DFT results

Formula & Space group & Method & Shear sound speed (polycrystalline) [km s⁻¹] & Elastic Debye temperature θD [K] \\
\hline
TaSi & Cmmm & PBE & 2.848 & 376.2 \\